Task: estimate the DFT (r2SCAN) result for the cotunnite HfO₂(102) surface.
Answer: E_surf 1.49 J m-2